Simulation summary

[In(C2H6O2)(H2O)5]³⁺ complex in water, octahedral, singlet, ligand bound by 1 alcohol OH, protonated at alcohol O and coordinated alcohol O; ligand, in any protonation state: ethylene glycol by ωB97M-V/SMD//B3LYP-D4 with no outer waters -> Wiberg bond order from In to the ligand's alcohol OH 0.31, lowest In–H2O bond order (Wiberg) 0.33, highest Wiberg bond index (WBI) between In and a coordinated water molecule 0.34
gaseous SiMe(OMe)2, name: dimethoxo(methyl)silicon by binary-encounter-Bethe (BEB) theory on Hartree-Fock orbitals with an ωB97M-V threshold (remark: not checked against measurements) -> maximum total electron ionization cross section σ_max 14.2 Å², E(σ_max) for electron-impact ionization 80 eV
tetragonal SnNi2Hf2 (#127), r2SCAN structure by LAK + Boltzmann transport with a constant mean free path (remark: not checked against measurements) -> orbital magnetoresistance with the field perpendicular to the current (three-axis average, field × mean free path = 100 T nm) 1.3 %, orbital magnetoresistance with the field perpendicular to the current (three-axis average, field × mean free path = 1000 T nm) 34 %, longitudinal orbital magnetoresistance Δρ/ρ at Bℓ = 100 T nm, averaged over three axes 0.97 %, longitudinal orbital magnetoresistance Δρ/ρ at Bℓ = 1000 T nm, averaged over three axes 20 %
cubic BAs (F-43m), vacancy of B, net spin 2 μB at charge -1 and 1 μB at charge -2 by HISS (remark: the spin is unsure; the carrier changes its orbital on the way; from an extrapolated curve; such barriers missed their lab check, and real ones can be far lower) -> classical electron-capture energy barrier from the crossing of the configuration-coordinate curves, initial charge -1 0.82 eV
amorphous InGaZnO4 (cooled at 270 K/ps), O atom (bonded to 1 In, 2 Ga and 1 Zn; 2.62 Å from the defect) at an O vacancy (charge 0; the missing O was bonded to 1 In, 1 Ga and 2 Zn; nearest metals Zn at 1.7 Å, Zn at 1.7 Å, Ga at 1.7 Å, In at 2.4 Å and In at 3.4 Å) by HSE06 on r²SCAN geometries (remark: such values missed their lab check; a learned potential made the glass; includes a lasting rearrangement of the glass) -> ¹⁷O NMR quadrupolar coupling parameter C_Q -2.12 MHz
SiCl4 + SiCl2 → Si2Cl6 (insertion, gas phase) by ωB97M-V//ωB97X-D3(BJ) -> Eckart transmission coefficient for the highest-energy transition state at 100 °C 1, Eckart transmission coefficient for the highest-energy transition state at 200 °C 1, Eckart transmission coefficient for the highest-energy transition state at 300 °C 1, Eckart transmission coefficient for the highest-energy transition state at 400 °C 1
tetragonal niobium arsenide (#109), freestanding NW (wire axis ∥ [100], D = 1.25 nm), 24 atoms per repeat, as Nb12As12 by RPBE on rescaled r²SCAN geometries (remark: not checked against measurements; partly reconstructed from the ideal cut) -> excess energy with respect to bulk at 0 K 0.478 eV atom⁻¹, excess energy per unit nominal surface area at 0 K 1.33 J/m^2
dissociation of adsorbed SiH3I into adsorbed SiH2I and adsorbed H on the Ru/Si-terminated (110) surface of CsCl-type RuSi by RPBE//rev-vdW-DF2 (remark: a pose with a barely broken bond is lower; it probably has a faster way to split) -> activation energy from the adsorbed reactant 0.34 eV
amorphous SiO2 with 4.1 OH per nm², band of the antisymmetric Si-O stretch of O bonded to two Si (one mode per cell) at the reacting site after the step O-H* + SiMe3Cl → O-SiMe3* + HCl, 1.5 nm² cell by PBEsol (remark: not checked against measurements; one small patch, and a learned potential made the glass; the product may have lower forms) -> integrated IR absorption intensity per cell, polarised along the surface normal 280 km/mol
GaMe3 adsorbed on β-Si3N4(0001) with 6.0 OH and 6.0 NH per nm², coverage 0.67 per nm², intact by HSE06-D3//r²SCAN+rVV10 (remark: not checked against measurements; the surface is metastable, as it has a lower form) -> electronic adsorption energy ΔE_ads, exothermic negative -0.81 eV
AlN(0001) fully covered by NH2 and NH3 in a 3:1 ratio, one per top Al site, reaction Mo(CO)6 → Mo(CO)5* + CO, 1.00 nm² cell by rev-vdW-DF2//r²SCAN+rVV10 (remark: r2SCAN+rVV10 missed its lab check on barriers; the polar slab has an unscreened field) -> activation energy from the adsorbed state 1.43 eV, ETS − E(separated reactants) 1.09 eV
clean GaN(10-10) surface under +3.0% in-plane strain, reaction NH3(g) → NH2* + H* (dissociative adsorption; NH2 goes to the Ga atom and H to the N atom) at two bonded surface atoms (bare Ga and bare N), 1.40 nm² cell by r²SCAN+rVV10 (remark: not checked against measurements) -> precursor-state adsorption energy before reaction (negative = bound) -1.57 eV, reaction energy from separated reactants to product -1.94 eV
monoclinic hafnium dioxide (#14), nickel interstitial, charge +3, spin 1/2, about C1 symmetry, nucleus: Ni with 4 O at 1.83 Å and 2 Hf at 2.56 to 2.61 Å, part of the defect and with the most spin by PBEsol on HSE06 geometries (remark: not checked against measurements) -> CQ(⁶¹Ni) 23.0 MHz
reaction TiCpCl2* → TiCl2* + (Cp)* on Si-terminated C54-TiSi2(111) by harmonic transition-state theory on r²SCAN+rVV10//rev-vdW-DF2 (remark: the same calculation in rev-vdW-DF2 missed its lab check on barriers; the saddle is mainly another motion than the bond's breaking) -> log10(kf/s⁻¹) at 200 °C 2.0, log10(kf/s⁻¹) at 300 °C 4.0, log10(kf/s⁻¹) at 400 °C 5.4
monoclinic ZrO2 (P21/c), Si on Zr's site, charge +1, spin 1/2, about C1 symmetry, nucleus: O with 1 Si at 1.62 Å and 2 Zr at 2.17 to 2.19 Å, 2.73 Å from the atom with the most spin by r²SCAN on HSE06 geometries (remark: in a test radical the isotropic part was over 25% off the all-electron value) -> ¹⁷O isotropic hyperfine coupling constant -6.45 MHz, ¹⁷O anisotropic hfi parameter (A∥ − a)/2 -3.49 MHz
Co(CO)3(NO)(a) → Co(CO)3(a) + NO(a), CoAl(110), Al/Co termination by r²SCAN+rVV10//rev-vdW-DF2 (remark: the same calculation in rev-vdW-DF2 missed its lab check; the program warned about an electronic state; no saddle was found on the path; the slab's lower magnetic state isn't used) -> energy of the highest point on the proposed path relative to the adsorbed reactant 0.08 eV, apparent barrier along the proposed path, referenced to the gas-phase reactant -3.12 eV
non-crystalline In-Ga oxide of metal composition In:Ga = 3:1, 12 O atoms (those within 4 Å of the defect) at an O vacancy (charge +2; the missing O was bonded to 1 In and 2 Ga; nearest metals Ga at 2.0 Å, Ga at 2.1 Å, In at 2.2 Å, Ga at 3.2 Å and In at 3.2 Å) by r2SCAN (remark: not checked against measurements; a learned potential made the glass; without the cell's charged background, about 0.2 eV higher per unit of positive charge) -> mean O 1s binding energy shift in the initial-state approximation, relative to the same atoms without the defect 0.15 eV
gaseous AlMe2F⁻, doublet, anion of: fluorodimethylaluminium by ωB97X-D3(BJ) (remark: the ion is at best metastable) -> Al Hirshfeld charge 0.09 e, charge per CH3 ligand (Hirshfeld) -0.35 e, F Hirshfeld charge -0.39 e, Hirshfeld atomic spin population of aluminum 0.77, unpaired spin population on each methyl ligand from Hirshfeld analysis 0.1, Hirshfeld atomic spin population of fluorine 0.04
bare Ru(0001), reaction [CH3O3S]* + Hf(NMe2)4 → NMe2* + [CH3O3S]Hf(NMe2)3* (Hf(NMe2)4 = tetrakis(dimethylamido)hafnium) at a full inhibitor layer of methanesulfonic acid (bound by MeSO3H → CH3SO3* + ½ H2; 5.7 per nm²), less one molecule per cell,, 1.57 nm² cell, gas at 10 Pa by transition-state theory on optB88-vdW//r²SCAN+rVV10 (remark: not checked against measurements; a chelated product may be lower; with estimated vibrations) -> lg(r_net / s⁻¹) per site, competing pathways excluded, T = 150 °C -13.6, lg(r_net / s⁻¹) per site, competing pathways excluded, T = 250 °C -12.0, lg(r_net / s⁻¹) per site, competing pathways excluded, T = 350 °C -11.1
wz-AlN with La on 16.7% of all cation sites, ordered into alternate cation layers along c, stress-free, Al40La8N48 cell by r²SCAN+rVV10 -> mean basal-plane Born effective charge of Al (⊥ c) 2.62 e, mean Born dynamical charge of Al along [0001] or [001] (c axis) 2.71 e, mean basal-plane Born effective charge of La (⊥ c) 3.89 e, mean Born dynamical charge of La along [0001] or [001] (c axis) 3.70 e, mean basal-plane Born effective charge of N (⊥ c) -2.83 e, mean Born dynamical charge of N along [0001] or [001] (c axis) -2.87 e
stepped Ir(100) surface with a single Ru adatom at a close-packed step by transition-state theory on r²SCAN+rVV10 (remark: this method missed its lab check on barriers; functionals disagree on its spin) -> Γ_hop per path for step descent at 25 °C 2e-13 s⁻¹, Γ_hop per path for step descent at 100 °C 2.3e-08 s⁻¹, Γ_hop per path for step descent at 250 °C 0.014 s⁻¹, Γ_hop per path for step descent at 400 °C 22 s⁻¹
reaction 3 CoSi2(s) + [CoCl2]2(g) → 5 CoSi(s) + SiCl4(g) by optB88-vdW//rev-vdW-DF2 (remark: this method missed its lab check, putting depositions too far uphill) -> ΔE_elec of reaction -5.68 eV, free energy change of the reaction at 200 °C, 1 bar of each gas -5.19 eV, free energy change of the reaction at 300 °C, 1 bar of each gas -5.10 eV, free energy change of the reaction at 400 °C, 1 bar of each gas -5.00 eV
the gas-phase reaction Rh(C5Me5)(cod) + H2 → RhH(cod) + C5Me5H, cod: 1,5-cyclooctadiene by transition-state theory on r²SCAN-D4//PBE0-D3(BJ) (remark: not checked against measurements; the saddle lies below the separated products; oxidative addition wasn't searched) -> log10 of the pseudo-first-order rate constant in s⁻¹ at 100 Pa of co-reactant and 200 °C -13.3, log10 of the pseudo-first-order rate constant in s⁻¹ at 100 Pa of co-reactant and 300 °C -10.4, log10 of the pseudo-first-order rate constant in s⁻¹ at 100 Pa of co-reactant and 400 °C -8.3
heavily aluminum-doped silicon (Fd-3m, 3.12% of sites substituted, 1.5×10²¹ cm⁻³), periodic array of neutral dopants, at the undoped r2SCAN lattice, no spin-orbit coupling by LAK on r²SCAN geometries (remark: the same calculation in HSE06 missed its lab check) -> calculated energy gap change due to doping, between the band edges of host character -0.108 eV
gas-phase reaction PH2(NiPr2) → PH2 + NiPr2 by a collision-limit estimate on ωB97M-V//PBE0-D3(BJ) (remark: not checked against measurements) -> log10(k∞,max/s⁻¹) at 200 °C -10.9, log10(k∞,max/s⁻¹) at 300 °C -5.6, log10(k∞,max/s⁻¹) at 400 °C -2.0
In-Ga-Zn oxide (amorphous, 2:3:1 metal atomic ratio), Ga atom (neighbours O at 1.81, 1.86, 1.86 and 1.88 Å; nearest metal In at 3.02 Å; 4.84 Å from the defect) at an O vacancy holding two H (charge +1; as H2; the missing O was bonded to 1 In, 2 Ga and 1 Zn; nearest metals Ga at 2.1 Å, Ga at 2.3 Å, In at 2.4 Å, Zn at 2.8 Å and Ga at 3.4 Å) by r2SCAN (remark: a learned potential made the glass; this form is never the stable one in HSE06) -> spin-up minus spin-down s-electron count in the atomic PAW sphere 0.005 electrons, p component of the local spin magnetization in the PAW sphere 0.005 electrons, local d spin magnetization in the PAW sphere 0.001 electrons
S + Ca system (two neutral atoms in free space), lowest electronic state found, head-on collision, by centre-of-mass energy by scalar-relativistic ωB97M-V (remark: not checked against measurements) -> internuclear separation at closest approach for E = 1000 eV 0.4495 Å, internuclear separation at closest approach for E = 3000 eV 0.2909 Å
InMe3 adsorbed on bare Si(100), with buckled dimers (p(2×2)), coverage 0.85 per nm², intact by RPA+rSE@PBEsol//r²SCAN+rVV10 (remark: not checked against measurements; at best metastable, as a reacted form is lower in r2SCAN+rVV10) -> electronic adsorption energy ΔE_ads, exothermic negative -0.68 eV
cubic ruthenium aluminide (#221), silver on the aluminum site by r2SCAN -> Ag Bader charge -0.17 e, magnetic moment on the Ag atom 0.0 Bohr magnetons, relaxation volume ΔV_rel 4.3 Å3, closest Ag-Ru contact 2.62 Å, closest Ag-Al contact 2.99 Å
Pca2₁ Hf0.5Zr0.5O2 with 3.12% Ca on cation sites, compensated by vacancies on 1.56% of O sites, clamped to the polar phase's (001) plane at -3% biaxial strain, in its own lowest orientation, one quasi-random Zr16Hf15CaO63 cell by r²SCAN+rVV10 -> mean net Bader charge of Ca 1.57 e, mean net Bader charge of Hf 2.72 e, mean net Bader charge of Zr 2.68 e, mean net Bader charge of O -1.35 e
Ca/O co-substituted wurtzite AlN (4.17% of cation sites Ca, 4.17% of anion sites O), stress-free, one quasi-random Al46Ca2N46O2 cell, uniform polarization reversal through the layered hexagonal structure by r2SCAN (remark: the same calculation in r2SCAN+rVV10 missed its lab check; real films switch at far lower fields) -> intrinsic coercive field from the maximum slope of the switching path, forward 29.6 MV/cm, backward-switching intrinsic Ec, from the steepest gradient of the energy–polarization path 30.2 MV/cm
amorphous In-Ga-Zn oxide (In:Ga:Zn = 1:1:2), Zn atom (neighbours O at 1.86, 1.94 and 2.24 Å; H at 1.69 Å; nearest metal Ga at 2.77 Å; 1.69 Å from the defect) at an O vacancy holding one H (charge 0; as H on metal; the missing O was bonded to 1 In and 3 Zn; nearest metals Zn at 1.7 Å, In at 1.9 Å, Zn at 2.1 Å, Zn at 2.6 Å and Zn at 3.5 Å) by HSE06 on r²SCAN geometries (remark: not checked against measurements; a learned potential made the glass; it may ionize in a larger cell; the isotropic part lacks core polarization; this form is never the stable one in HSE06) -> zinc-67 isotropic hyperfine constant -16.8 MHz, principal ⁶⁷Zn HFCC (smallest in magnitude) -11.1 MHz, zinc-67 principal hyperfine parameter A of intermediate magnitude -17.4 MHz, ⁶⁷Zn hyperfine principal value (largest in magnitude) -21.9 MHz